First-principles data

Within PBE, P_B⁰ (site 4 of 4) in GaB4P5 [Cm, monoclinic] (30-atom supercell) is found to have a calculated energy gap between occupied and unoccupied states of 0.000 eV. Within PBEsol, Sn4Au3AgLa3 [Cm, monoclinic] is found to have a ρ of 9.908 g cm⁻³, a mean NN distance of 2.884 Å, an a-axis lattice constant of 17.17 Å, a b of 4.679 Å, a lattice constant c of 7.337 Å and a β angle of the conventional unit cell of 115.2 degrees.